First-principles data

rev-vdW-DF2 gives Ge2TeSe (space group P4/mmm) a lowest ω_opt(Γ) (< 0 if imaginary) of -112.3 1/cm.
DFT-LDA predicts that SrCuMnGe2 (space group I-4m2) has a lowest ω_opt(Γ) (< 0 if imaginary) of 93.38 1/cm.
r2SCAN+D3(BJ) predicts that C46H54Si2 (space group P-1) (remark: doubtful: the cell isn't fully relaxed) has a lowest ω_opt(Γ) (< 0 if imaginary) of 28.43 1/cm.
DFT (PBEsol) gives RhIn2 (space group Fm-3m) a lowest ω_opt(Γ) (< 0 if imaginary) of 144.2 1/cm.
vdW-DF2 gives ZnY2GeN4 (space group I-42m) a lowest ω_opt(Γ) (< 0 if imaginary) of 103.9 1/cm.
PET-OMat-S (machine-learned potential) gives Ni6ZnIn (space group P-6m2) a lowest ω_opt(Γ) (< 0 if imaginary) of 92.35 1/cm.
r2SCAN+D3(BJ) gives C12H4I4O2S4 (space group P-1) (at 1.5 GPa) a lowest ω_opt(Γ) (< 0 if imaginary) of 43.23 1/cm.
hybrid DFT (HSE06) gives RhCu6Pt (space group P-6m2) a lowest ω_opt(Γ) (< 0 if imaginary) of 71.15 1/cm.
SevenNet-l3i5 (machine-learned potential) predicts that TiRhCo2 (space group P4/mmm) has a lowest ω_opt(Γ) (< 0 if imaginary) of 54.71 1/cm.
r2SCAN+D3(BJ) gives C10H6B2F4N4 (space group C2/m) (at 6 GPa) a lowest ω_opt(Γ) (< 0 if imaginary) of 101.4 1/cm.
PET-OMat-S (machine-learned potential) predicts that Ba2AuP (space group R3m) has a lowest ω_opt(Γ) (< 0 if imaginary) of 44.61 1/cm.
MACE-MPA-0 (machine-learned potential) predicts that Ru7Co (space group P-6m2) has a lowest ω_opt(Γ) (< 0 if imaginary) of 66.59 1/cm.
DFT (PBEsol) gives Ir7Ni (space group Fm-3m) a lowest ω_opt(Γ) (< 0 if imaginary) of 92.64 1/cm.
PET-OMat-S (machine-learned potential) gives CoPtIr2Si5 (space group P3m1) a lowest ω_opt(Γ) (< 0 if imaginary) of 41.10 1/cm.
MACE-MPA-0 (machine-learned potential) gives Ru3AgCu2 (space group P3m1) a lowest ω_opt(Γ) (< 0 if imaginary) of 47.79 1/cm.
DFT-LDA predicts that Mn4CoPtNi4 (space group P4/m) (remark: not the ground state; doubtful) has a lowest ω_opt(Γ) (< 0 if imaginary) of 136.0 1/cm.
rVV10 predicts that C6H16Al2Cl4N2 (space group P-1) (at 0.5 GPa) has a lowest ω_opt(Γ) (< 0 if imaginary) of 52.23 1/cm.
MACE-MPA-0 (machine-learned potential) predicts that Mg8SeTe7 (space group Pmm2) has a lowest ω_opt(Γ) (< 0 if imaginary) of 34.69 1/cm.
MACE-MPA-0 (machine-learned potential) predicts that Ti5Cu6Al (space group Immm) has a lowest ω_opt(Γ) (< 0 if imaginary) of 61.97 1/cm.
PET-OMAD-S (machine-learned potential) gives Ir4B (space group R-3m) a lowest ω_opt(Γ) (< 0 if imaginary) of 90.75 1/cm.
PET-OMat-S (machine-learned potential) predicts that Ag2Ir5 (space group I4/mmm) has a lowest ω_opt(Γ) (< 0 if imaginary) of 56.60 1/cm.
SevenNet-0 (machine-learned potential) predicts that Cs2IrF6 (space group Fm-3m) has a lowest ω_opt(Γ) (< 0 if imaginary) of 56.90 1/cm.
SevenNet-l3i5 (machine-learned potential) predicts that Mn2Pt5Co (space group P3m1) has a lowest ω_opt(Γ) (< 0 if imaginary) of 23.86 1/cm.
PET-OMat-S (machine-learned potential) predicts that MnIn2 (space group P4/mmm) has a lowest ω_opt(Γ) (< 0 if imaginary) of 78.26 1/cm.
r2SCAN+rVV10 gives NbVS2Se2 (space group P-3m1) a lowest ω_opt(Γ) (< 0 if imaginary) of 31.17 1/cm.
SevenNet-l3i5 (machine-learned potential) gives AgFe2SbTe4 (space group I-42m) (remark: not the ground state; doubtful: it relaxed to a cell whose proportions differ from the given one's by over 8%) a lowest ω_opt(Γ) (< 0 if imaginary) of 29.95 1/cm.
DFT (PBEsol) predicts that α-USrO4 has a lowest ω_opt(Γ) (< 0 if imaginary) of 123.5 1/cm, a ⟨ε∞⟩ of 6.212, a mean long-wavelength refractive index of 2.492 and a birefringence Δn (ne − no) of -0.399.
DFT (r2SCAN) gives Au3Ge (space group Pm-3m) a lowest ω_opt(Γ) (< 0 if imaginary) of 36.00 1/cm.
MACE-MPA-0 (machine-learned potential) predicts that V3NbHf2N6 (space group P3m1) has a lowest ω_opt(Γ) (< 0 if imaginary) of 61.37 1/cm.
DFT (PBEsol) gives KLiTlBi (space group R3m) a lowest ω_opt(Γ) (< 0 if imaginary) of 72.55 1/cm.
DFT (PBEsol) predicts that Mn2GeIn (space group P4/mmm) has a lowest ω_opt(Γ) (< 0 if imaginary) of 79.32 1/cm.
PET-OMAD-S (machine-learned potential) predicts that Ga6AlPSb6 (space group Imm2) has a lowest ω_opt(Γ) (< 0 if imaginary) of 35.85 1/cm.